Formula, Space group, System, Method, Remark, Result
AlRuTi2, P4/mmm, -, GGA-PBEsol, -, bulk modulus 161 GPa
fcc Au, -, "neutral Au vacancy (V(Au)), 27-atom cell", DFT-LDA, -, density of states within about 0.4 eV of the Fermi level 0.238 states/eV per atom
beta-Si3N4, P63/m, "neutral missing Si atom (V(Si)), 28-atom cell, N-rich", PBE+D3(BJ), doubtful: it includes the strain energy of another functional's geometry, formation energy 8.8 eV
Co2RhAl(110) slab, Pmmm, 4.2 Å film, DFT-LDA, -, work function 4.9 eV
GeSi5N8, Pm, "neutral N self-interstitial (N(i)), 28-atom cell", GGA-PBE, -, calculated widest gap near the Fermi level 1.835 eV; calculated gap between filled and empty levels 1.002 eV
K, -, "(0001) film, about 8 Å thick, with Cs for the outermost K", PBE+D3(BJ), -, calculated band gap 0.0 eV
Sr2NF(11-20) slab, R-3m, 5.7 Å film, AM05, "doubtful: the pseudopotential, basis or grid may have caused an error", ionization potential 1.2 eV
Ti2NbN3, I4/mmm, "(001) surface, 6.4 Å film", GGA-PBEsol, -, work function 3.1 eV
cubic BaSnO3, Pm-3m, "Fe substituting for Sn, 14.3% Fe", GGA-PBEsol, -, net spin moment of the cell 4.001 μB; largest spin moment on one atom 3.208 μB
PbS, -, "(001) surface slab, about 15 Å thick, with Cd for the outermost Pb", DFT-LDA, -, work function 5.3 eV
Pb4S3Se, R-3m, "neutral Se antisite on the S site (Se(S)) (site 1 of 2), 32-atom cell, from the pure elements", PET-OMat-S (machine-learned potential), -, formation energy 0.0 eV
VNbC, P3m1, "neutral vanadium antisite on the Nb site, 27-atom cell, from the pure elements", GGA-PBEsol, -, formation energy 0.1 eV